Computed values

Q: What does DD-RSH-CAM give for Na4FeO3 [Cc]?
A: The calculated widest gap near the Fermi level is 2.052 eV, the calculated gap between filled and empty levels is 2.052 eV and the largest spin moment on one atom is 3.712 μB.

Q: What does TASK give for a freestanding sheet of WMo2S5Te (remark: doubtful)?
A: The electron affinity is 3.40 eV.

Q: What does PBEsol+U give for the U2O2Te (101) surface [No. 139] (3.7 Å film)?
A: The ionization energy is 2.60 eV.

Task: estimate the DFT (PBEsol) result for a neutral N vacancy in NbN [P-62m] (36-atom cell).
Answer: density of states within about 0.4 eV of the Fermi level 0.246 states/eV per atom

Task: estimate the hybrid DFT (HSE06) result for a (110)-cut slab of RhNiCuGa (about 8 Å thick, with Au for the outermost Cu).
Answer: work function 5.06 eV

Q: What does DFT-LDA give for HfZrCoSi2 [No. 12]?
A: The density of states within about 0.4 eV of the Fermi level is 0.624 states/eV per atom.

Q: What does DFT (PBEsol) give for WRu2Zn [No. 123]?
A: The lowest optical phonon at the zone centre (negative if imaginary) is 113.1 cm⁻¹.

Task: estimate the DFT (r2SCAN) result for a Ru_Rh center in L21 Rh2CuSn (1 in 16).
Answer: density of states within about 0.4 eV of the Fermi level 0.523 states/eV per atom

Q: What does hybrid DFT (HSE06) give for a V_F^× center in α-cristobalite BeF2 (48-atom cell)?
A: The mean outward shift of the defect site's first shell of neighbours is -0.115 Å and the largest shift of a host atom is 0.385 Å.

Task: estimate the r2SCAN+rVV10 result for a V_Pt^× center in Fr2PtH4 [No. 139] (28-atom cell, from the pure elements).
Answer: defect formation energy 4.89 eV

Task: estimate the PET-OMat-S (machine-learned potential) result for CuAgCdI4 [No. 5].
Answer: energy of mixing from Ag2CdI4 and Cu2CdI4 in the I-42m structure -0.048 meV/atom

Q: What does hybrid DFT (HSE06) give for a Fe_Pt center in Cr3Si-type V3Pt (1 in 8)?
A: The density of states within about 0.4 eV of the Fermi level is 0.751 states/eV per atom.

Q: What does DFT (PBEsol) give for a Sb_Se^× center (next to 3 Cu) in CuSnSbSe3 [No. 11] (24-atom cell, from the pure elements)?
A: The defect formation energy is 1.17 eV.

Task: estimate the optB88-vdW result for Se substituting for O in K2H6PbO6 [R-3] (1 in 24) (remark: doubtful: it includes the strain energy of another functional's geometry).
Answer: substitution energy 3.12 eV

Q: What does MACE-MPA-0 (machine-learned potential) give for Pb5SSe2Te2 [No. 44]?
A: The lowest optical phonon at the zone centre (negative if imaginary) is -69.82 cm⁻¹.

Task: estimate the DFT (PBEsol) result for a N_i^× center in RuPdSi4 [No. 166] (24-atom cell).
Answer: density of states within about 0.4 eV of the Fermi level 0.299 states/eV per atom

Task: estimate the PET-MAD-S 1.6+D3(BJ) (machine-learned potential) result for At2BrCl5 [No. 8].
Answer: shear modulus (Hill average) 5.65 GPa, Young's modulus (Hill average) 14.68 GPa, highest zone-centre vibration of the computed cell 297.2 cm⁻¹, energy of mixing from AtCl3 and AtBr3 in the Cmc21 structure 5.272 meV/atom and Poisson's ratio (Hill average) 0.300

Task: estimate the hybrid DFT (HSE06) result for the Nb2WMo4 (100) surface [No. 42] (4.7 Å film).
Answer: density of states within about 0.2 eV of the Fermi level 0.488 states/eV per atom

Q: What does DFT (r2SCAN) give for NbPt9Zn2 [P4/mmm]?
A: The lattice constant a is 3.930 Å and the lattice constant c is 11.69 Å.

Task: estimate the DFT (r2SCAN) result for a Si_Ge center in Cu2ZnGeS2Te2 [No. 42] (1 in 4).
Answer: substitution energy -0.39 eV

Task: estimate the DFT (PBEsol) result for Ti2Ir3Rh3 [No. 187].
Answer: density of states within about 0.4 eV of the Fermi level 0.836 states/eV per atom

Q: What does GAM give for Hf2Zr2CN [Cmmm] (remark: doubtful: it includes the strain energy of another functional's geometry)?
A: The energy of formation is -0.53 eV/atom.

Task: estimate the DFT (r2SCAN) result for a (101)-cut slab of Ir3Si (about 11 Å thick, with Rh for the outermost Ir).
Answer: work function 4.91 eV

Q: What does r2SCAN+D3(BJ) give for a V_Ba^× center in BaAgGa6 [No. 123] (32-atom cell) (remark: doubtful: the average over energy may be far from the value at the Fermi level itself, and can even change the other way)?
A: The density of states within about 0.4 eV of the Fermi level is 0.287 states/eV per atom.

Task: estimate the rigid-ion Morse (force field) result for Mg2GeSiO6 [No. 14].
Answer: lowest optical phonon at the zone centre (negative if imaginary) 150.7 cm⁻¹

Q: What does r2SCAN+rVV10 give for the (001) surface of In4GeS3 [Pmmn] (8.5 Å film)?
A: The surface energy is 0.45 J/m2.

Q: What does r2SCAN+SOC give for the (110) surface of WMoPt4 [P4/mmm] (5.8 Å film) (remark: doubtful: it includes the strain energy of another functional's geometry)?
A: The surface energy is 2.71 J/m2.

Task: estimate the DFT (r2SCAN) result for vanadium substituting for Au in A15 Ta3Au (1 in 8).
Answer: lattice constant a 5.204 Å, mean distance from the doped site to its 12 nearest neighbours 2.839 Å and change in volume per atom -0.339 %

Q: What does r2SCAN+SOC give for Pt4CuSn [C2/m]?
A: The energy of formation is -0.19 eV/atom.

Q: What does optB88-vdW give for a H_i^× center in Ta2V2CN3 [No. 156] (32-atom cell, from the pure elements) (remark: doubtful: it includes the strain energy of another functional's geometry)?
A: The defect formation energy is -0.27 eV.

Task: estimate the DFT (r2SCAN) result for the CuZnBi (110) surface [No. 216] (10.9 Å film).
Answer: density of states within about 0.2 eV of the Fermi level 0.363 states/eV per atom

Q: What does BEEF-vdW give for LaAu2AgAl2 [No. 164]?
A: The density of states within about 0.4 eV of the Fermi level is 0.509 states/eV per atom.